| Formula | Symmetry | System | Functional | Result |
|---|---|---|---|---|
| orthorhombic ordered Ga0.5Al0.5N | #31 | - | PET-OMat-S (machine-learned potential) | average volume per atom 11.2 Å³ per atom |
| monoclinic BiSb3Se2Te4 | #6 | 2D sheet, 1 ML | PBE+D3(BJ) | ⟨dNN⟩ 2.942 Å; z_max − z_min of the atomic positions 7.354 Å; unit-cell parameter a 4.183 Å; unit cell dimension b 7.260 Å |
| monoclinic SrCa2Cu3O6 | #10 | N incorporated on the O sublattice (site 1 of 2), on 1 of 12 sublattice sites | r²SCAN | average DOS within approximately ±0.4 eV of the Fermi level 0.284 states/eV per atom |
| anti-Ruddlesden-Popper Sr4Sb2O(100) | #139 | 12.3 Å thin film | PBE | calculated energy band gap 0.00 eV |